First-principles data

Task: estimate the TASK result for an O vacancy near the interface of amorphous Al2O3 on the (001) surface of bixbyite In2O3 (at a depth of 4.0 Å in amorphous Al2O3 from interface 1, 3-fold coordinated by Al) (remark: one site in one model; a metastable level in HSE06; the same calculation in HSE06 missed its lab check).
Answer: ε(+1/0) relative to the valence band maximum of bixbyite In2O3 2.67 eV